At the PBEsol on HSE06 geometries level, a defect pair of a substitutional calcium impurity at the aluminum site and a substitutional fluorine impurity at the oxygen site in α-Al<sub>2</sub>O<sub>3</sub> in R-3c, rhombohedral (charge +1, spin 1/2, about C1 symmetry, nucleus: Ca with 5 O at 2.07 to 2.30 Å and 1 F at 2.10 Å, part of the defect, 4.06 Å from the atom with the most spin) (remark: the isotropic part lacks core polarization) shows an A<sub>iso</sub>(⁴³Ca) of -6.81 MHz and an anisotropic ⁴³Ca hyperfine constant b (A∥ = a + 2b) of -4.10 MHz. According to HSE06 hybrid DFT, a defect pair of a substitutional calcium impurity at the yttrium site and a substitutional calcium impurity at the yttrium site in cubic Y<sub>2</sub>O<sub>3</sub> (charge -1, spin 1/2, on the Y site with 6 O at a mean 2.28 Å and the Y site with 6 O at a mean 2.28 Å, about C1 symmetry, nucleus: Ca with 6 O at 2.30 to 2.49 Å, part of the defect, 2.49 Å from the atom with the most spin) (remark: this charge is never the stable one; the isotropic part lacks core polarization) has an A<sub>iso</sub>(⁴³Ca) of 1.43 MHz and an anisotropic ⁴³Ca hyperfine constant b (A∥ = a + 2b) of -0.24 MHz.